First-principles data

Au4 Ga2 In1 [R-3m]
functional: DFT-r2SCAN
number of electrons in occupied 5d states per Au atom: 9.6
DOS-weighted average of E − EF over occupied Au 5d states: -4.82 eV
number of electrons in occupied 5s states per In atom: 1.4
DOS-weighted average of E − EF over occupied In 5s states: -5.70 eV
number of electrons in occupied 5p states per In atom: 2.1
DOS-weighted average of E − EF over occupied In 5p states: -3.43 eV

I2 O8 Rb1 V1 [P-1]
functional: DFT-r2SCAN
calculated VBM–CBM gap: 3.1 eV